Simulation summary

Crystal & Symmetry & Functional & Result \\
\hline
Al1 Ga1 Sr1 Zn2 & No. 44 & PET-OMAD-S (machine-learned potential) & bulk modulus B 57 GPa \\
AgCuAl & Cc & PBEsol & electronic DOS in a window of about ±0.2 eV centered on the Fermi energy 0.289 states/eV per atom; shear modulus (VRH average) 38.99 GPa; Young's modulus (Voigt–Reuss–Hill average) 106.3 GPa; ħω_p (directional average) 7.760 eV; direction-averaged resistivity scaling figure of merit (ρ$_{0λ}$) 8.783 10⁻¹⁶ Ω m²; Hill-averaged Poisson ratio 0.363 \\